Calculations on lutetium niobate (LuNbO₄) (space group Cmmm, #65) with SCAN yield a mean electron mass of 0.87 electron masses.
Calculations on Cs₃V₂F₉ (space group P6₃/mmc, #194) with r2SCAN meta-GGA yield a net moment of 0.3 μB per atom.
With r2SCAN meta-GGA, we obtain for a 2D sheet of GeIn₂Te₄ (+0.75% biaxial strain in its plane) a density of states within about 0.2 eV of the Fermi level of 0.192 states/eV per atom, an energy relative to the unstrained cell of 0.891 meV/atom and a mean in-plane stress, positive in tension of 0.820 N/m.
With Stillinger-Weber (force field), we obtain for Cd2SSe (space group Cm) (Cm order with 56% unlike pairs) a volume of 26 Å³ per atom.